DFT results

With RPBE//r2SCAN+rVV10, we obtain for the etch step (*Si)2(*SiH)SiH + HCl(g) → (*Si)2SiHCl + *SiH2 (HCl breaking the Si-Si dimer bond; biaxially strained by -2%) on H-Si(100) surface (2×1, 1 H on each dimer atom) (1.14 nm² cell) (remark: r2SCAN+rVV10 missed its lab check on barriers) an E_act (adsorbed reactants → TS) of 1.55 eV, a TS energy relative to isolated reactants of 1.62 eV, a reverse barrier of 1.97 eV and an overall reaction barrier, taken as the greatest climb from any state to one after it of 1.62 eV.

Calculations on the reaction O-H* + Hf(OiPr)4 → O-Hf(OiPr)3* + iPrOH (Hf(OiPr)4 = tetraisopropoxohafnium) on methylated a-SiO2 (SiOCH model) with 2.8 Si-CH3 and 1.4 OH per nm² (1.45 nm² cell) with r2SCAN+rVV10 (remark: this method missed its lab check on barriers; one patch of a glass that a learned potential made; the slab may have a lower form) yield a surface reaction barrier starting from the adsorbed state of 0.24 eV and an E_TS relative to the separated reactants of -1.19 eV.

Calculations on the etch step (*GeH)(*Si)2SiF + HF(g) + H2O(g) → (*GeH)(*Si)SiF2 + *SiH + H2O(g) (HF breaking the Si-Si back bond, with H2O as the proton's relay) on H/Si0.5Ge0.5(100)-(2×1) at a coverage of one H on each dimer atom (at the Si that starts bonded to F at 1.62, Si at 2.35, Si at 2.36 and Ge at 2.46 Å, whose 2.36 Å bond breaks, 1.22 nm² cell) with HSE06-D3(BJ)//r2SCAN+rVV10 (remark: r2SCAN+rVV10 missed its lab check on barriers; one random arrangement of the alloy) yield an E_act (adsorbed reactants → TS) of 1.26 eV, a TS energy relative to isolated reactants of 0.43 eV and a reverse barrier from the adsorbed products of 1.49 eV.